- Ti2WMoSi4 (#25): MS-PBEl density of states within about 0.2 eV of the Fermi level 0.438 states/eV per atom
- Ca2O2Cl3 (#12), uniaxial strain ε = -3% along [100]: AM05 density of states within about 0.2 eV of the Fermi level 0.660 states/eV per atom
- CoHfP (#187): HISS+SOC density of states within about 0.2 eV of the Fermi level 0.351 states/eV per atom, mean Fermi velocity 5.643 10⁵ m/s
- Ga3Ni2Co (#123), at a pressure of 4 GPa: DFT-PBEsol density of states within about 0.2 eV of the Fermi level 0.539 states/eV per atom
- Ru2Mo3Cr (#166), +2.4% (11-20) biaxial strain: AM05 density of states within about 0.2 eV of the Fermi level 0.742 states/eV per atom, energy relative to the unstrained cell 23.26 meV/atom, mean in-plane stress, positive in tension 10.63 GPa
- Al4NiCuTa4 (#38): mBEEF density of states within about 0.2 eV of the Fermi level 0.562 states/eV per atom
- V3NbC4 (#221): DFT-PBEsol density of states within about 0.2 eV of the Fermi level 0.538 states/eV per atom, shear modulus (Hill average) 223.8 GPa, Young's modulus (Hill average) 544.5 GPa, elastic constant C11 700.0 GPa, elastic constant C12 129.7 GPa, elastic constant C44 190.2 GPa
- GaTa2C MAX phase, +2.4% (0001) biaxial strain: DFT-PBEsol density of states within about 0.2 eV of the Fermi level 0.413 states/eV per atom, energy relative to the unstrained cell 15.28 meV/atom, mean in-plane stress, positive in tension 7.017 GPa
- LaScSe2 (P4/mmm): HISS+SOC density of states within about 0.2 eV of the Fermi level 0.561 states/eV per atom, mean Fermi velocity 6.736 10⁵ m/s
- fluorite-type CoSi2 (Fm-3m): SCAN+rVV10 density of states within about 0.2 eV of the Fermi level 0.321 states/eV per atom, mean Fermi velocity 7.950 10⁵ m/s
- PtRuO4 (#65): hybrid DFT (HSE06) (remark: doubtful: the run may have ended in a false, metastable or unconverged electronic or spin state) density of states within about 0.2 eV of the Fermi level 0.209 states/eV per atom
- Sc3Ag2Zn (P4/mmm), on the lattice of Sc3Cu2Zn: DFT (r2SCAN) density of states within about 0.2 eV of the Fermi level 0.684 states/eV per atom
- MnCsSe2 (#119): r2SCAN+SOC density of states within about 0.2 eV of the Fermi level 0.526 states/eV per atom, largest spin moment on one atom 4.075 μB, largest orbital moment on one atom, in size 0.027 μB
- Al5CuRu4 (#123): MS-PBEl density of states within about 0.2 eV of the Fermi level 0.562 states/eV per atom
- LaMnAs (P4/nmm): HSE06+D3(BJ) density of states within about 0.2 eV of the Fermi level 0.438 states/eV per atom, spin polarisation near the Fermi level 7.66 %, largest spin moment on one atom 4.157 μB
- AlNi2Mg (#123): r2SCAN+rVV10 density of states within about 0.2 eV of the Fermi level 0.497 states/eV per atom, mean Fermi velocity 4.834 10⁵ m/s, Drude plasma energy (mean over directions) 6.236 eV, Drude plasma energy (in the basal plane) 5.979 eV, Drude plasma energy (along c) 6.722 eV, resistivity times mean free path, ρλ (mean over directions) 8.105 10⁻¹⁶ Ω m²
- fluorite-type Ga2Pt, uniaxial strain ε = -1% along [001]: rVV10 density of states within about 0.2 eV of the Fermi level 0.467 states/eV per atom, mean Fermi velocity 8.731 10⁵ m/s, energy relative to the unstrained cell 0.192 meV/atom, uniaxial stress, positive in tension -0.326 GPa
- CuCo2Nb (#225), -0.75% (001) biaxial strain: mBEEF density of states within about 0.2 eV of the Fermi level 0.321 states/eV per atom, mean Fermi velocity 3.265 10⁵ m/s, energy relative to the unstrained cell 0.466 meV/atom, mean in-plane stress, positive in tension -0.698 GPa
- In2SnGeTe4 (P2/m): hybrid DFT (HSE06) density of states within about 0.2 eV of the Fermi level 0.374 states/eV per atom, shear modulus (Hill average) 18.66 GPa, Young's modulus (Hill average) 49.43 GPa, Poisson's ratio (Hill average) 0.324, longitudinal speed of sound in a polycrystal 3.316 km/s, transverse speed of sound in a polycrystal 1.691 km/s
- Pt3NaB (#191): hybrid DFT (HSE06) density of states within about 0.2 eV of the Fermi level 0.238 states/eV per atom
- HfPd (P21/m): DFT (r2SCAN) density of states within about 0.2 eV of the Fermi level 0.571 states/eV per atom, mean Fermi velocity 3.366 10⁵ m/s, Drude plasma energy (mean over directions) 3.602 eV, resistivity times mean free path, ρλ (mean over directions) 16.96 10⁻¹⁶ Ω m²
- ZnAu6Mo (#123): hybrid DFT (HSE06) density of states within about 0.2 eV of the Fermi level 0.319 states/eV per atom, spin polarisation near the Fermi level -34.99 %, largest spin moment on one atom 3.159 μB
- Sn2Ir2Ag (#164): hybrid DFT (HSE06) density of states within about 0.2 eV of the Fermi level 0.420 states/eV per atom
- HfPdNi2Ge2 (P4mm): WC density of states within about 0.2 eV of the Fermi level 1.027 states/eV per atom
- AlFe2Si (#123), -1.2% (100) biaxial strain: DFT (LDA) density of states within about 0.2 eV of the Fermi level 0.824 states/eV per atom, mean Fermi velocity 2.946 10⁵ m/s, energy relative to the unstrained cell 3.902 meV/atom, mean in-plane stress, positive in tension -5.247 GPa
- Cu3PSe4 (P-43m), +1% biaxial strain in the (001) plane: DFT (r2SCAN) density of states within about 0.2 eV of the Fermi level 0.330 states/eV per atom, energy relative to the unstrained cell 0.963 meV/atom, mean in-plane stress, positive in tension 0.722 GPa
- TaHf3N4 (#123): DFT (r2SCAN) density of states within about 0.2 eV of the Fermi level 0.291 states/eV per atom
- ordered Sn0.4Ge0.2Si0.4 (#166), +0.8% (0001) biaxial strain: DFT (LDA) density of states within about 0.2 eV of the Fermi level 0.132 states/eV per atom, energy relative to the unstrained cell 1.337 meV/atom, mean in-plane stress, positive in tension 0.999 GPa
- AlNi2Sc (#194): DFT-PBEsol density of states within about 0.2 eV of the Fermi level 0.770 states/eV per atom, shear modulus (Hill average) 47.48 GPa, Young's modulus (Hill average) 127.1 GPa, elastic constant C11 204.8 GPa, elastic constant C12 110.3 GPa, elastic constant C13 93.29 GPa
- ZnPd2Ta3 (#99), with the lattice vectors of Zr3Pd2Zn: DFT-PBEsol density of states within about 0.2 eV of the Fermi level 0.769 states/eV per atom, Drude plasma energy (mean over directions) 3.539 eV, Drude plasma energy (in the basal plane) 4.082 eV, Drude plasma energy (along c) 2.058 eV, resistivity times mean free path, ρλ (mean over directions) 15.43 10⁻¹⁶ Ω m², resistivity times mean free path, ρλ (in the basal plane) 11.54 10⁻¹⁶ Ω m²
- Zn8Mg (#139): DFT-PBEsol density of states within about 0.2 eV of the Fermi level 0.298 states/eV per atom
- ZrC2 (#191): DFT-PBEsol density of states within about 0.2 eV of the Fermi level 0.292 states/eV per atom, mean Fermi velocity 8.600 10⁵ m/s